{"formula": "KLaSSe", "sg": "R3m, #160", "xc": "HSE06", "theoretical band-gap energy [eV]": 3.19}
{"formula": "InGa5Bi6", "sg": "C2/m, #12", "xc": "PBEsol", "InBi–GaBi mixing energy (P4/mmm endmembers as reference) [meV per atom]": 3.361}
{"formula": "La3Zn2", "sg": "I4/mmm", "case": "Y substituting for La (13-fold site), 1 in 15", "xc": "PBEsol", "ΔE_sub [eV]": -0.02}
{"formula": "Ca2CdI6", "sg": "C2/m, #12", "case": "freestanding sheet, 1 layer", "xc": "TASK", "IP [eV]": 7.11}
{"formula": "Sc2Ni6Si", "case": "(100) thin film, about 8 Å thick (on the ordered crystal's own axes)", "xc": "r2SCAN", "N(E) within ~0.2 eV of E_F [states/eV per atom]": 0.636}
{"formula": "Sr2TeBr2", "sg": "P-3m1", "case": "(11-20) surface, 7.1 Å film", "xc": "r2SCAN", "conduction band minimum below the vacuum level [eV]": 1.93}
{"formula": "Mg3Y2Si3N8", "sg": "Pm, #6", "case": "neutral vacant magnesium site (VMg) (site 2 of 2), 32-atom cell, from the pure elements", "xc": "LDA", "remark": "doubtful: it includes the strain energy of another functional's geometry", "energy of formation [eV]": 5.40}
{"formula": "15R-silicon carbide", "case": "chromium substituting for silicon (CrSi) (site 5 of 5), 1 in 35", "xc": "r2SCAN", "total spin moment per cell [μB]": 2, "maximum spin magnetic moment on a single atom [μB]": 1.829}
{"formula": "B27 titanium monosilicide", "xc": "optB86b-vdW", "N(E) within ~0.4 eV of E_F [states/eV per atom]": 0.418}
{"formula": "Sr4MgZnAs4", "sg": "Cm", "xc": "PBEsol", "electron effective mass m* [mₑ]": 0.12}
{"formula": "V2WMoSi8", "sg": "P2/m, #10", "case": "niobium substituting for vanadium (Nb_{V}) (site 2 of 2), 1 in 4", "xc": "TM", "N(E) within ~0.4 eV of E_F [states/eV per atom]": 0.310}
{"formula": "Ti3Ir2Ga3", "sg": "P-62m, #189", "xc": "r2SCAN", "N(E) within ~0.4 eV of E_F [states/eV per atom]": 0.419}
{"formula": "(11-20) Ta2VC2 surface", "sg": "R-3m, #166", "case": "7.7 Å film", "xc": "PET-OMAD-S (machine-learned potential)", "surface energy σ [J/m^2]": 3.50}
{"formula": "(101) WCo5Al4 surface", "sg": "P4/mmm, #123", "case": "10.9 Å film", "xc": "SG4", "N(E) within ~0.2 eV of E_F [states/eV per atom]": 0.751}
{"formula": "dirubidium tetrachlorochromate", "sg": "I4/mmm, #139", "xc": "PBEsol+SOC", "magnetic moment per atom [Bohr magnetons per atom]": 0.57}
{"formula": "PtPbBi6I12", "sg": "R-3, #148", "case": "bromine substituting for iodine (BrI) (3-fold site), 1 in 24", "xc": "HSE06+D3(BJ)", "remark": "doubtful: it includes the strain energy of another functional's geometry", "ΔE_sub [eV]": -0.15}
{"formula": "lead(II,IV) oxide", "sg": "Pbam, #55", "case": "manganese substituting for lead (MnPb) (site 2 of 2), 1 in 12", "xc": "r2SCAN", "unit-cell edge length a [Å]": 7.016, "length of lattice vector b [Å]": 9.895, "unit cell dimension c [Å]": 3.493, "average distance from the impurity site to the 6 nearest atoms [Å]": 2.304, "volume change per atom [%]": 1.576}
{"formula": "TiAu2", "sg": "I4/mmm", "case": "(101) surface, 6.3 Å film", "xc": "HISS", "magnetic moment per atom [Bohr magnetons per atom]": 0.42}
{"formula": "GaAl2P3", "sg": "P3m1, #156", "case": "neutral vacant phosphorus site (VP) (next to 3 Al and 1 Ga), 24-atom cell", "xc": "LDA", "remark": "doubtful: the moment doesn't fit the electron count, so bands are partly filled on this k-mesh", "total spin moment per cell [μB]": 0.770, "maximum spin magnetic moment on a single atom [μB]": 0.045}
{"formula": "LaAg2Al2", "sg": "I4/mmm, #139", "xc": "HSE06", "remark": "doubtful: it includes the strain energy of another functional's geometry", "ΔE_f [eV atom⁻¹]": -0.39}
{"formula": "ScZrSi", "sg": "P4/nmm, #129", "xc": "WC", "remark": "doubtful: it includes the strain energy of another functional's geometry", "ΔE_f [eV atom⁻¹]": -0.67}
{"formula": "LiBa3Ru2O9", "sg": "P-3m1, #164", "xc": "PBEsol+DMFT", "max. long-lived d moment (PM state) [μB]": 1.405, "largest instantaneous d-shell magnetic moment [μB]": 2.105}
{"formula": "In7GaP3As5", "sg": "P1, #1", "case": "neutral phosphorus on the arsenic site (PAs) (site 4 of 5), 32-atom cell, from the pure elements", "xc": "HSE06", "remark": "doubtful: it includes the strain energy of another functional's geometry", "energy of formation [eV]": 0.05}
{"formula": "Heusler ScAu2Al", "case": "gallium substituting for aluminum (GaAl), 1 in 8", "xc": "r2SCAN", "unit-cell edge length a [Å]": 6.551, "average distance from the impurity site to the 8 nearest atoms [Å]": 2.904, "volume change per atom [%]": 0.114}
{"formula": "SrTa4O11", "sg": "P6_322, #182", "xc": "LDA", "remark": "doubtful: it includes the strain energy of another functional's geometry", "ΔE_f [eV atom⁻¹]": -3.36}
{"formula": "Ta5Mo4", "sg": "P-3m1, #164", "case": "niobium substituting for tantalum (NbTa) (site 3 of 3), 1 in 20", "xc": "SG4", "N(E) within ~0.4 eV of E_F [states/eV per atom]": 0.817}
{"formula": "ordered Cd0.75Zn0.25S", "sg": "Pm, #6", "xc": "TM", "theoretical widest band gap in the vicinity of the Fermi level [eV]": 1.301, "theoretical highest occupied to lowest unoccupied eigenvalue gap [eV]": 1.301}
{"formula": "(010) CdGePAs surface", "sg": "Cc, #9", "case": "8.2 Å film", "xc": "HSE06", "conduction band minimum below the vacuum level [eV]": 4.21}
{"formula": "Ba2CaZn11", "sg": "Immm, #71", "xc": "SevenNet-0 (machine-learned potential)", "volume [Å^3/atom]": 22.2}
{"formula": "(110) MgRh2Si surface", "sg": "Fm-3m, #225", "case": "8.4 Å film", "xc": "r2SCAN", "mean nearest-neighbour distance [Å]": 2.510, "slab thickness between the outermost nuclei [Å]": 7.219, "minimum distance between any two atoms [Å]": 2.461}
{"formula": "LT-TiPtGe", "case": "palladium substituting for germanium (PdGe), 1 in 8", "xc": "r2SCAN", "ΔE_sub [eV]": 2.56}
{"formula": "Pd6AuCu2Sn3", "sg": "Pmmm, #47", "case": "neutral copper on the tin site (CuSn) (next to 2 Au, 2 Cu and 8 Pd), 24-atom cell, from the pure elements", "xc": "PBEsol", "energy of formation [eV]": 0.74}